First-principles data

r²SCAN predicts that the (100) face of Ba4 Ga1 O1 (P2₁/m, no. 11) has a surface energy of 0.34 J/m2.
r²SCAN predicts that the (110) face of P2 Pd1 Rb2 (Cmcm, no. 63) has a surface energy of 0.26 J/m2.
r²SCAN predicts that the (105) face of Al5 Fe1 Tc4 (Pmmm, no. 47) has a surface energy of 1.91 J/m2.
r²SCAN gives the (015) surface of BaY2MgO5 (Immm) a surface energy of 1.14 J/m2.
r²SCAN predicts that the (101) surface of Bi2Cu(SeO3)4 (P21/c) has a surface energy of 0.40 J/m2.
r²SCAN gives the (10-11) surface of NaCa3RuO6 (R-3c) (remark: may be polar) a surface energy of 1.27 J/m2.
r2SCAN+rVV10 gives the (001) face of Ag2 Mg1 Sn1 Te4 (I4̄2m, no. 121) (remark: may be polar) a surface energy of 0.78 J/m2.
r²SCAN gives the (101̄0) face of Ga3 N1 O3 (R3̄m, no. 166) a surface energy of 1.56 J/m2.
r²SCAN predicts that the (010) surface of Sc4As3Se (Cmmm) has a surface energy of 0.70 J/m2.
r²SCAN gives the (112̄2) face of As4 Mg1 Rh6 (P6̄m2, no. 187) a surface energy of 1.25 J/m2.
r²SCAN predicts that the (011̄2) face of C3 La2 N6 (R3̄c, no. 167) has a surface energy of 0.43 J/m2.
r2SCAN+rVV10 gives the (101̄0) face of As1 Ba3 P2 (P6̄2m, no. 189) a surface energy of 0.81 J/m2.